Computed values

[transition-state theory on HSE06-D3(BJ)//r2SCAN+rVV10] clean amorphous HfO₂, reaction [C6H6N]* + MoO2Cl2 → Cl* + [C6H6N]MoO2Cl at a full inhibitor layer of aniline (bound by aniline → C6H6N* + H*; 1.7 per nm²), 1.19 nm² supercell, gas pressure 10 Pa (remark: not checked against measurements; one patch of a glass that a learned potential made; with estimated vibrations): Arrhenius desorption energy E_des of the gaseous product, T = 400 °C = 0.84 eV, log10(k_des/s⁻¹) of the gaseous product at 400 °C = 11.8
[transition-state theory on optB88-vdW//r2SCAN+rVV10] amorphous SiO₂ with a methylated surface, used as a model of SiOCH, having 2.8 Si-CH₃ and 1.4 OH per square nanometer, reaction O-H* + Si(NCO)4 → O-Si(NCO)3* + HNCO, 1.45 nm² supercell, gas pressure 10 Pa (remark: not checked against measurements; one patch of a glass that a learned potential made; the slab may have a lower form): Arrhenius desorption energy E_des of the gaseous product, T = 250 °C = 0.46 eV, log10(k_des/s⁻¹) of the gaseous product at 250 °C = 10.9
[transition-state theory on r2SCAN+rVV10] AlN(0001), with NH2 on three in four of the top Al atoms and NH3 on the rest, carrying the product of N-H* + MoCp2H2 → N-MoH2(C5H5)* + CpH, reaction MoH2(C5H5)* + H2 → MoH3* + CpH, 1.00 nm² supercell, gas pressure 10 Pa (remark: not checked against measurements; the polar slab has an unscreened field; the precursor's own reaction is doubtful): Arrhenius desorption energy E_des of the gaseous product, T = 250 °C = 2.17 eV, log10 of the prefactor of desorption of the gaseous product in s⁻¹ at 250 °C = 19.2, log10(k_des/s⁻¹) of the gaseous product at 250 °C = -1.7
[transition-state theory on HSE06-D3(BJ)//r2SCAN+rVV10] amorphous TiO₂ surface with an OH density of 4.1 nm⁻², reaction Mo(C6H6)2 → Mo(C6H6)* + C6H6, 1.46 nm² supercell, gas pressure 10 Pa (remark: not checked against measurements; its electronic state is in doubt; one patch of a glass that a learned potential made): Arrhenius desorption energy E_des of the gaseous product, T = 250 °C = 0.61 eV, log10(k_des/s⁻¹) of the gaseous product at 250 °C = 10.3
[transition-state theory on r2SCAN+rVV10] amorphous Si3N4 with 4.3 NH2 and 4.3 NH per nm², reaction N-H* + Ru(acac)2(CO)2 → N-Ru(acac)(CO)2* + Hacac (Ru(acac)2(CO)2 = bis(acetylacetonato)dicarbonylruthenium), 2.33 nm² cell, gas at 10 Pa (remark: not checked against measurements; its edge-sharing tetrahedra may be unusually reactive; one patch of a glass that a learned potential made; the slab has a lower form): Arrhenius desorption energy E_des of the gaseous product, T = 250 °C = 1.04 eV, log10 of the prefactor of desorption of the gaseous product in s⁻¹ at 250 °C = 19.8, log10(k_des/s⁻¹) of the gaseous product at 250 °C = 9.8
[transition-state theory on r2SCAN+rVV10] hydroxylated m-ZrO₂(1̄11) surface (4.5 bridging OH/nm²), reaction O-H* + Ru(EtCp)(dmpd) → O-Ru(EtCp)* + Hdmpd (Ru(EtCp)(dmpd) = (2,4-dimethylpentadienyl)(ethylcyclopentadienyl)ruthenium), 1.33 nm² supercell, gas pressure 10 Pa (remark: not checked against measurements): Arrhenius desorption energy E_des of the gaseous product, T = 250 °C = 0.72 eV, log10 of the prefactor of desorption of the gaseous product in s⁻¹ at 250 °C = 19.0, log10(k_des/s⁻¹) of the gaseous product at 250 °C = 12.1
[transition-state theory on r2SCAN+rVV10] native cobalt oxide, modelled as wurtzite CoO(0001) with 5.7 bridging OH/nm², reaction [C4H9O3P]H* + MoCl5 → [C4H9O3P]MoCl4* + HCl at a full inhibitor layer of butylphosphonic acid (bound by BuPO3H2 → PC4H10O3* + H*; 2.8 per nm²), 1.40 nm² supercell, gas pressure 10 Pa (remark: not checked against measurements; a chelated product may be lower; the separated products may be too high; with estimated vibrations): Arrhenius desorption energy E_des of the gaseous product, T = 400 °C = 0.45 eV, log10 of the prefactor of desorption of the gaseous product in s⁻¹ at 400 °C = 15.2, log10(k_des/s⁻¹) of the gaseous product at 400 °C = 11.8
[transition-state theory on r2SCAN+rVV10] clean Ru(0001), reaction [C2H3O2]* + Ru(acac)2(CO)2 → [C2H3O2]Ru(acac)2(CO)* + CO (Ru(acac)2(CO)2 = bis(acetylacetonato)dicarbonylruthenium) at a full inhibitor layer of acetic acid (bound by AcOH → C2H3O2* + ½ H2; 7.6 per nm²), less one molecule per cell,, 1.57 nm² supercell, gas pressure 10 Pa (remark: not checked against measurements; the separated products may be too high; with estimated vibrations): Arrhenius desorption energy E_des of the gaseous product, T = 250 °C = 0.31 eV, log10 of the prefactor of desorption of the gaseous product in s⁻¹ at 250 °C = 15.4, log10(k_des/s⁻¹) of the gaseous product at 250 °C = 12.4